* Sr2Au6AlSi (space group R-3m, No. 166): DFT (r2SCAN) bare plasma frequency ω_pl 4.50 eV, Fermi velocity v_F (rms) 7.48 ×10⁵ m/s, ρλ 19.0 ×10⁻¹⁶ Ω m², minimum plasma energy ħω_p 3.46 eV, largest principal value of ω_p 4.93 eV, resistivity scaling figure of merit ρλ for the best axis 16.3 ×10⁻¹⁶ Ω m²
* BaSr2Ag9 (space group R-3m): DFT (r2SCAN) bare plasma frequency ω_pl 3.69 eV, Fermi velocity v_F (rms) 4.99 ×10⁵ m/s, ρλ 21.7 ×10⁻¹⁶ Ω m², minimum plasma energy ħω_p 3.37 eV, largest principal value of ω_p 4.27 eV, resistivity scaling figure of merit ρλ for the best axis 17.9 ×10⁻¹⁶ Ω m²